DFT results

Nb2Ta3Mo4 intermetallic [P-3m1], on the lattice of Nb2W3Mo4 by HISS → near-Fermi-level density of states (DOS, window half-width ≈ 0.2 eV) 0.637 states/eV per atom